First-principles data

| Compound | System | Functional | Wiberg bond order from Sb to ammonia | Lowest Wiberg bond order from Sb to hydroxide | Highest Wiberg bond order from Sb to hydroxide |
|---|---|---|---|---|---|
| aqueous-phase [Sb(NH3)(OH)3] | seesaw, singlet | ωB97M-V/SMD//B3LYP-D4 with no outer waters | 0.30 | 0.58 | 0.66 |